Calculated properties

Formula & Space group & Case & Method & Remark & Result \\
\hline
Ge2Bi2Se5 & P-3m1 & - & r2SCAN+rVV10 & - & m$_e$* 0.17 m0 \\
tetragonal Ga$_2$Se$_2$Te & I4$_1$md & substitutional Sn impurity at the Te site (Sn$_{Te}$), 1 in 8 & GGA-PBEsol & - & ΔE$_{sub}$ 1.51 eV \\
LaRh2Zn5 & Immm & Ga substituting for Zn (9-fold site), 1 in 20 & r2SCAN meta-GGA & - & electronic DOS in a window of about ±0.4 eV centered on the Fermi energy 0.457 states/eV per atom \\
trigonal Ag$_2$CuAl$_9$ & P-3 & neutral Ag interstitial (Ag$_{i}$), 36-atom cell & HSE06 hybrid DFT & - & electronic DOS in a window of about ±0.4 eV centered on the Fermi energy 0.288 states/eV per atom \\
rhombohedral TiV$_2$C$_2$(11-20) surface & R-3m & 7.3 Å film & HSE06 hybrid DFT & doubtful: it includes the strain energy of another functional's geometry & E$_{surf}$ 3.58 J m-2 \\
ScZr2ZnN & P4/mmm & neutral Zr vacancy, 30-atom cell & GGA-PBEsol & - & electronic DOS in a window of about ±0.4 eV centered on the Fermi energy 0.587 states/eV per atom \\
orthorhombic Ti$_3$AuAl$_2$(010) surface & Cmmm & 17.6 Å film & HSE06 hybrid DFT & doubtful: it includes the strain energy of another functional's geometry & E$_{surf}$ 1.97 J m-2 \\
NbMoSe2Te2 & Cm & - & HSE06+D3(BJ) & - & calculated E$_g$ 0.00 eV \\